DFT results

SevenNet-l3i5 (machine-learned potential) gives tetragonal SnCu$_2$Au$_2$Sb (I4mm) a cell volume per atom of 19.0 A^3/atom.
r2SCAN gives tetragonal CuAg$_2$PS$_4$ (I$\bar{4}$) (remark: doubtful) a lattice thermal conductivity κ$_L$ along c at 300 K of 0.378 W m⁻¹ K⁻¹.
Stillinger-Weber (force field) gives orthorhombic ordered Cd$_{0.2}$Hg$_{0.8}$S$_{0.2}$Se$_{0.8}$ (Imm2) a cell volume per atom of 27.4 A^3/atom.
r2SCAN predicts that Ca₂RhAgGa (Imm2) has a density of 5.437 g/cc, a mean NN distance of 2.755 Å, a unit cell dimension a of 4.269 Å, a b-axis length of 9.014 Å, a unit cell dimension c of 5.724 Å and an avg. NN distance at the Ag site (10 neighbors) of 2.978 Å.
vdW-DF-C09 gives MnPt5 (Cmmm) a DOS near E$_F$ (about ±0.2 eV) of 1.075 states/eV per atom, an electron spin polarization in an energy window around E$_F$ of 20.89 % and a max. atomic spin moment m$_s$ of 3.689 μB.
PBEsol predicts that monoclinic ordered BaYAgSTe$_{0.5}$Se$_{1.5}$ (Cm) has an E$_{form}$ of -1.59 eV per atom.
HSE06 predicts that cubic CuAgIrTi (F$\bar{4}$3m) has a calculated E$_{gap}$ of 0.00 eV.
MS2 gives tetragonal SnPb$_3$Te$_4$ (P4/mmm) a calculated E$_{gap}$ of 0.35 eV.
r2SCAN-L predicts that monoclinic In$_2$CuPdAu$_2$ (C2) has a calculated E$_{gap}$ of 0.00 eV.
PET-OMat-S (machine-learned potential) predicts that tetragonal NiPtCuW (I$\bar{4}$m2) has an E$_{form}$ of -0.02 eV per atom.
HSE06 gives tetragonal GaPtLaAg$_2$ (I4mm) (cell parameters taken from Mg$_2$LaPtGa) a DOS near E$_F$ (about ±0.2 eV) of 0.388 states/eV per atom.
PET-MAD-S 1.6 (machine-learned potential) gives Sr2PdPt (R3m) (remark: without LO-TO splitting) an ω$_{max}$(Γ) of 177 cm^-1.
rMS-RPBEl predicts that rhombohedral WV$_2$B$_6$ (R$\bar{3}$m) has a cell volume per atom of 8.2 A^3/atom.
GFN1-xTB (tight binding) predicts that tetragonal ordered Sn$_{0.3}$Si$_{0.7}$ (I$\bar{4}$m2) (under biaxial strain of -0.5% in the (001) plane) has an E$_{strain}$ of 0.460 meV/atom and an average of the two in-plane principal stresses (tension taken as positive) of -0.466 GPa.
PET-OMat-S+D3(BJ) (machine-learned potential) gives rhombohedral Bi$_2$Mg$_2$BaO$_8$ (R$\bar{3}$) a B$_0$ of 53 GPa.
HSE06 gives hexagonal magnesium sulphide (P6$_3$mc) a calculated minimum direct band gap of 4.559 eV.
HSE06 predicts that tetragonal Pb$_2$TaCGe$_2$ (I$\bar{4}$m2) has a lowest ω$_{opt}$(Γ) (< 0 if imaginary) of -51.00 cm^-1.
PBEsol predicts that monoclinic ordered ZnGa$_{0.5}$Al$_{0.5}$ (C2/m) (at 16 GPa) has a lowest ω$_{opt}$(Γ) (< 0 if imaginary) of 95.68 cm^-1.
HSE12 predicts that cubic CuCdLaCa (F$\bar{4}$3m) has a calculated E$_{gap}$ of 0.00 eV.
Stillinger-Weber (force field) gives CdHg2Zn2Se5 (I-4m2) a lowest ω$_{opt}$(Γ) (< 0 if imaginary) of 40.36 cm^-1.
OFR2 predicts that BaCuGe (P63/mmc) (remark: doubtful: it includes the strain energy of another functional's geometry) has an E$_{form}$ of -0.40 eV per atom.
PBEsol gives hexagonal Ta$_3$N$_2$S (P6$_3$/mmc) a cell volume per atom of 12.0 A^3/atom.
r2SCAN+SOC gives tetragonal Ni$_4$W (I4/m) (+2.4% strain along the [110] axis, no transverse cell relaxation) a DOS near E$_F$ (about ±0.2 eV) of 0.875 states/eV per atom.
LDA predicts that V2Pd3 (I4/mmm) has a DOS near E$_F$ (about ±0.2 eV) of 0.967 states/eV per atom.